Calculated properties

Calculations on K adatom on free-standing O-doped 1H-WS2 monolayer (one upper-face S replaced by O) (as adsorbed, bottom-side approach) with r2SCAN+rVV10 (remark: this method missed its lab check) yield a height above the sheet's mid-plane of -4.07 Å.
With r2SCAN+rVV10, we obtain for one Cr atom on free-standing monolayer 1T-SnS2 with one S vacancy in the upper face (where it lands from above) (remark: this method missed its lab check) a height above the sheet's mid-plane of 0.87 Å.
With r2SCAN+rVV10, we obtain for Y adatom on free-standing O-doped 1H-MoS2 monolayer (one upper-face S replaced by O) (at the saddle point for penetration through the sheet) a height above the sheet's mid-plane of -0.40 Å, a Bader charge of Y of 1.69 e, a Hirshfeld moment of Y of 0.15 μB, a net spin moment of 1 μB, a shortest Y-O distance of 2.09 Å and a shortest Y-S distance of 2.45 Å.
Calculations on one Ta atom on a free-standing 1H-WSe2 sheet with an isolated W vacancy (in its adsorbed configuration, reached from the upper face) with r2SCAN+rVV10 (remark: this method missed its lab check) yield a height above the sheet's mid-plane of 0.00 Å.